Relaxed structures from a DFT study of F on O's site next to a vacancy of Zr in ZrSiO4 (I41/amd)

They can include metastable forms, forms that only their symmetry keeps from distorting, and reference structures, such as a clean host or a free molecule. Many lattices were held, and may come from another functional. Learned potentials proposed many of the starting structures, and made any amorphous part.

A supercell with the defect (1 F, 119 O, 30 Si and 29 Zr atoms, charge -3), relaxed in r2SCAN:
179
Lattice="-9.9342 3.3114 -8.982 3.3114 9.9342 8.982 9.9342 -3.3114 -8.982" pbc="T T T"
O 0 0.427 -16.784
Si 0 1.646 -15.712
O -1.226 1.651 -14.646
O 1.212 1.652 -14.633
Zr -3.308 1.65 -14.229
O 3.298 -0.439 -13.799
O -0.002 3.743 -13.148
Zr 0.014 1.654 -12.712
O -4.527 1.644 -12.307
O -2.093 1.638 -12.303
O 2.103 1.655 -12.284
O 2.084 4.968 -11.662
Zr 6.632 -1.626 -11.235
Si -3.311 1.646 -11.228
Si 3.356 1.655 -11.243
Zr -0.003 4.972 -11.202
O 0.005 0.438 -10.823
O -6.621 2.874 -10.805
O -0.002 2.872 -10.799
O 3.357 0.434 -10.166
O -3.31 2.873 -10.169
O 3.336 2.877 -10.169
O 3.305 7.058 -10.146
Si 0.005 1.645 -9.722
Si 6.609 1.659 -9.735
Zr -3.299 4.969 -9.727
Zr 3.289 4.964 -9.719
O 5.4 -1.677 -9.3
O 7.843 -1.658 -9.296
O -5.405 4.95 -9.294
O -1.22 5.009 -9.332
O 1.212 5.006 -9.332
O 5.401 4.995 -9.292
O -1.247 1.6 -8.703
O 1.257 1.606 -8.703
O 1.225 8.357 -8.697
O 5.403 1.658 -8.635
Si 6.622 -1.659 -8.232
Zr -3.288 1.665 -8.236
Zr 3.299 1.662 -8.236
Si -6.632 4.968 -8.23
Si -0.004 4.997 -8.204
Zr 3.31 8.268 -8.243
O 3.336 -0.442 -7.811
O -3.311 3.756 -7.835
O 3.314 3.754 -7.831
O -3.324 6.19 -7.834
O 3.313 6.188 -7.826
O -0.001 3.644 -7.388
O -0.004 6.331 -7.322
O 6.621 -0.438 -7.16
O -6.672 3.74 -7.171
O 6.662 3.745 -7.173
O -6.661 6.199 -7.173
O 6.664 6.202 -7.169
Zr -0.002 8.233 -6.811
Zr 6.622 1.663 -6.746
Zr 0.004 1.804 -6.665
Si -3.332 4.972 -6.735
Si 3.329 4.969 -6.729
O -2.116 1.638 -6.334
O 2.121 1.63 -6.328
O 8.713 1.647 -6.308
O -4.544 1.671 -6.31
O 4.547 1.659 -6.298
O -4.521 8.282 -6.312
O -2.074 8.262 -6.305
O 2.071 8.262 -6.305
O 4.518 8.272 -6.32
O -4.639 4.962 -5.768
O 4.636 4.965 -5.763
O -2.197 4.991 -5.625
O 2.194 4.98 -5.619
O 8.715 4.971 -5.649
Si 3.317 1.65 -5.236
Si -3.315 1.658 -5.247
Si 9.932 1.654 -5.235
Zr -6.613 4.971 -5.233
Zr 6.609 4.967 -5.229
Si -3.301 8.281 -5.24
Si 3.301 8.277 -5.242
O 0.001 2.773 -4.851
O 6.624 0.423 -4.813
O 6.634 2.864 -4.818
O -6.627 7.067 -4.818
O 6.622 7.066 -4.817
O 0.001 9.473 -4.822
O 0.004 0.328 -4.709
F 0.006 7.065 -4.69
O 3.313 0.421 -4.171
O -3.331 2.855 -4.155
O 9.926 2.874 -4.164
O -3.293 9.51 -4.176
O 3.302 9.509 -4.182
O 3.333 2.849 -4.147
O -3.335 7.088 -4.146
O 3.331 7.087 -4.145
Zr -3.182 4.969 -3.811
Zr 3.18 4.965 -3.807
Si 0.003 1.636 -3.744
Si 6.622 1.647 -3.744
Zr 9.929 4.973 -3.741
Si -6.627 8.285 -3.746
Si 0.001 8.341 -3.687
Si 6.625 8.281 -3.743
O -5.381 4.97 -3.35
O 5.38 4.968 -3.347
O 7.832 4.975 -3.303
O -1.34 4.993 -3.084
O 1.339 4.999 -3.082
O 5.408 1.641 -2.667
O 7.845 1.651 -2.678
O -5.414 8.302 -2.667
O -1.227 8.28 -2.659
O 1.228 8.288 -2.654
O 5.41 8.301 -2.665
O 7.841 8.262 -2.67
O 1.219 1.65 -2.646
O -1.214 1.65 -2.645
Si 6.58 4.975 -2.262
Zr 3.307 1.677 -2.238
Si -0.001 4.972 -2.241
Zr -3.334 8.261 -2.236
Zr 3.332 8.269 -2.234
O 9.935 6.207 -1.853
O -3.367 3.724 -1.78
O 3.361 3.726 -1.776
O 9.922 3.769 -1.826
O -3.374 6.223 -1.773
O 3.376 6.23 -1.768
O -3.3 10.368 -1.818
O 6.602 3.756 -1.183
O 6.581 6.193 -1.181
O -0.021 10.357 -1.181
O 0.002 3.751 -1.125
O 0 6.196 -1.119
Zr 0.001 1.67 -0.754
Si 3.32 4.976 -0.753
Si 9.928 5.001 -0.772
Zr 0.003 8.259 -0.713
Zr 6.628 8.284 -0.748
Si -3.306 11.59 -0.75
O 2.087 1.652 -0.322
O -2.09 8.284 -0.325
O 2.098 8.308 -0.308
O 4.542 8.326 -0.308
O -2.1 4.962 0.326
O 2.1 4.981 0.33
O 4.53 4.967 0.345
O 8.697 5.049 0.283
O -4.531 11.581 0.319
O -2.088 11.602 0.323
Zr -0.001 4.962 0.74
Zr 6.613 4.958 0.738
Si -3.305 8.287 0.752
Si 3.319 8.327 0.769
O 0.002 2.871 1.191
O -0.003 7.059 1.198
O 6.62 7.053 1.175
O -0.016 9.495 1.18
O 3.32 7.072 1.808
O 9.934 7.061 1.826
O 3.314 9.525 1.856
Zr 3.311 4.977 2.24
Si 6.63 8.275 2.244
Zr -3.312 11.594 2.244
Si -0.004 8.284 2.261
O 1.22 4.972 2.677
O 1.216 8.271 3.326
O 5.417 8.271 3.321
O 7.852 8.273 3.314
Zr 3.314 8.293 3.735
O 3.314 6.186 4.157
O 0.003 10.364 4.798
Zr 6.619 8.278 5.244
O 2.082 8.239 5.679
O 4.542 8.231 5.679
Si 3.311 8.269 6.735
O 3.327 9.493 7.803
